Computed values

Ru(acac)3 adsorbed on Si-precovered Ru(10-15) (5.9 Si/nm²), 1.69 nm² cell, acac: acetylacetonate
functional: rev-vdW-DF2
remark: this method missed its lab check on clean surfaces
adsorption energy (negative if bound): -1.88 eV

Ti(OiPr)4 adsorbed on Si0.5Ge0.5(100)-(2×1), with one Cl on each dimer atom, coverage 0.41 per nm², intact
functional: rev-vdW-DF2//r2SCAN+rVV10
remark: not checked against measurements; one random arrangement of the alloy; at best metastable, as a reacted form is lower in r2SCAN+rVV10
adsorption energy (negative if bound): -0.69 eV

adsorbed CHF3 on bare Ta(110), non-dissociative adsorption, θ = 0.81 nm⁻²
functional: vdW-DF2
remark: the same calculation in r2SCAN+rVV10 missed its lab check; the program warned about an electronic state
adsorption energy (negative if bound): -0.16 eV

CF3CHO adsorbed on the Ir(111) surface precovered with 3.9 × 10^14 N atoms/cm², surface cell area 1.03 nm²
functional: RPBE//rev-vdW-DF2
remark: the same calculation in rev-vdW-DF2 missed its lab check on clean surfaces
adsorption energy (negative if bound): 0.32 eV
change in adsorption energy from the clean surface (positive if weaker): 0.35 eV

MoI4 adsorbed on the Mo(110) surface precovered with 14.3 × 10^14 Zn atoms/cm², surface cell area 1.12 nm²
functional: RPBE//rev-vdW-DF2
remark: the same calculation in rev-vdW-DF2 missed its lab check on clean surfaces
adsorption energy (negative if bound): -0.84 eV

CH3CH(CH3)OH(ads) on Rh(111) (1.9 CH3C5H4/nm² preadsorbed), surface cell area 1.57 nm²
functional: r2SCAN+rVV10//rev-vdW-DF2
remark: the same calculation in rev-vdW-DF2 missed its lab check on clean surfaces; the slab's lower magnetic state isn't used
adsorption energy (negative if bound): -0.85 eV

C2H4 on the Al/Ru-terminated (110) surface of RuAl
functional: r2SCAN+rVV10//rev-vdW-DF2
remark: the same calculation in rev-vdW-DF2 missed its lab check; the slab's lower magnetic state isn't used
adsorption energy (negative if bound): -1.56 eV
formation energy (against CH4(g) and H2(g)): 1.06 eV

Mo(CO)6 at the mono-Cl-terminated Si(111) surface, one Cl per topmost Si, non-dissociative adsorption, θ = 0.87 nm⁻²
functional: r2SCAN+rVV10
remark: not checked against measurements
adsorption energy (negative if bound): -0.33 eV

SiH3(NMe2) adsorbed on zinc-blende ZnS(110), with one H2S for each top Zn, a third of them split into SH and H, non-dissociative adsorption, θ = 0.82 nm⁻²
functional: r2SCAN+rVV10
remark: not checked against measurements; the surface is metastable, as it has a lower form; at best metastable, as a reacted form is lower in r2SCAN+rVV10
adsorption energy (negative if bound): -0.54 eV

AlH2(CH3) on the Al/Cu-terminated (101) facet of the θ phase of CuAl2
functional: RPBE//rev-vdW-DF2
remark: the same calculation in rev-vdW-DF2 missed its lab check
adsorption energy (negative if bound): -1.15 eV
formation energy (against Al(s), CH4(g) and H2(g)): 0.40 eV

SiH3(NMe2) adsorbed on Ge(100)-(2×1), with one SH and one H on each dimer, and every SH on the same side of the row, non-dissociative adsorption, θ = 0.78 nm⁻²
functional: RPBE-D3//r2SCAN+rVV10
remark: not checked against measurements; at best metastable, as a reacted form is lower in r2SCAN+rVV10
adsorption energy (negative if bound): -0.38 eV

CHF3 adsorbed on bare monoclinic HfO2(001), coverage 0.95 per nm², intact
functional: RPBE-D3//r2SCAN+rVV10
remark: not checked against measurements; the surface is metastable, as it has a lower form; a bond of the surface opens
adsorption energy (negative if bound): -0.12 eV

Si2H6 adsorbed on Si-terminated Mo3Si(110) precovered with 3.7 PF3 per nm², 1.35 nm² cell
functional: r2SCAN+rVV10//rev-vdW-DF2
remark: the same calculation in rev-vdW-DF2 missed its lab check on clean surfaces; the layer rearranges into a higher form than its reference, and a lower one may exist
adsorption energy (negative if bound): -1.04 eV

CH3 adsorbed on Si-terminated C54-TiSi2(111) precovered with 5.9 I per nm², 1.36 nm² cell
functional: rev-vdW-DF2
remark: this method missed its lab check on clean surfaces; the layer has a lower arrangement that the search missed
adsorption energy (negative if bound): -2.04 eV
change in adsorption energy from the clean surface (positive if weaker): 0.13 eV

CO on GaN(10-10) with every surface Ga bonded to one F and every surface N bonded to one H, non-dissociative adsorption, θ = 1.01 nm⁻²
functional: RPBE-D3//r2SCAN+rVV10
remark: not checked against measurements
adsorption energy (negative if bound): -0.26 eV

ZrCl4 on clean α-Al2O3(1-102), non-dissociative adsorption, θ = 0.82 nm⁻²
functional: HSE06-D3//r2SCAN+rVV10
remark: not checked against measurements
adsorption energy (negative if bound): -4.00 eV